DFT results

gaseous WO2
functional: ωB97M(2)//PBE0-D3(BJ)
energy of the triplet relative to the broken-symmetry singlet: 24.8 kJ/mol

NH_ads → H_ads + N_ads on NiAl(110), Al/Ni-terminated
functional: rev-vdW-DF2
remark: this method missed its lab check
activation barrier from the adsorbed reactant: 1.75 eV

gas-phase reaction NH3 + SiCl(OSiH3)3 → HCl + Si(NH2)(OSiH3)3, second reactant: a molecular model of a chloride; surface modeled: silica
functional: transition-state theory with Eckart tunneling on CCSD(T)//ωB97X-D3(BJ)
remark: not checked against measurements
log10 of the rate constant in cm³ molecule⁻¹ s⁻¹ (100 °C, high-pressure limit): -21.9
log10 of the rate constant in cm³ molecule⁻¹ s⁻¹ (200 °C, high-pressure limit): -20.4
log10 of the rate constant in cm³ molecule⁻¹ s⁻¹ (300 °C, high-pressure limit): -19.3
log10 of the rate constant in cm³ molecule⁻¹ s⁻¹ (400 °C, high-pressure limit): -18.6

gas-phase dissociative electron attachment e⁻ + BCl2(NEt2) → BCl(NEt2) + Cl⁻
functional: ωB97M-V//ωB97X-D3(BJ)
remark: not checked against measurements
thermochemical threshold energy at 0 K: 1.69 eV

rutile TiO₂ supercell (16 formula units) containing 1 oxygen vacancy and 2 Al substituting for Ti, lowest arrangement found, (101) film strained 50% of the way to the lattice of IrO2, space group P1
functional: DFT (PBEsol)
remark: not checked against measurements; the rutile cell can't hold a distortion that may lower it; functionals give different space groups; for one orientation of the dopants
strain energy relative to the stress-free cell: 1.9 meV per formula unit
mean in-plane stress (positive if tensile): -1.2 GPa
strain imposed on the film's plane through the basal lattice constant (positive if tensile): -1.17 %
strain imposed on the film's plane through lattice constant c (positive if tensile): 3.78 %

m-HfO₂, substitutional Ni on the Hf site (Ni_Hf), charge 0, spin 1, about C1 symmetry, nucleus: Ni with 6 O at 1.86 to 2.18 Å, part of the defect and with the most spin
functional: r²SCAN on HSE06 geometries
remark: transition-metal guests' couplings missed their lab check; the ground state is unsure; much of the isotropic part may be the PAW potential's error; the orbital term is left out, and may be large
isotropic ⁶¹Ni hyperfine coupling a: 21.8 MHz

In on W's site in free-standing monolayer 2H-WSe2
functional: hybrid DFT (HSE06)
remark: not checked against measurements
formation energy when neutral (from solid In and bcc W): 4.28 eV

gaseous MoOBr3, name: tribromooxomolybdenum
functional: B2GP-PLYP-D3(BJ)//ωB97X-D3(BJ)
remark: not checked against measurements
vertical ionization energy: 8.16 eV
adiabatic ionization energy: 8.02 eV
vertical electron affinity: 2.47 eV
adiabatic electron affinity: 2.96 eV
anion vertical detachment energy: 3.23 eV